DFT results

Pd$_{3}$Mn$_{2}$Fe$_{2}$ (R3m); r2SCAN (remark: not the ground state); magnetic moment 2.08 μ_B/atom
MoRhNi2 (P4/mmm); PBEsol; magnetic moment 0.10 μ_B/atom
NiMn$_{7}$ (Pmmm); PBEsol (remark: doubtful); magnetic moment 0.06 μ_B/atom
RhK$_{2}$CsO$_{2}$ (I4/mmm), +3% biaxial strain in the (001) plane; vdW-DF-cx; magnetic moment 0.33 μ_B/atom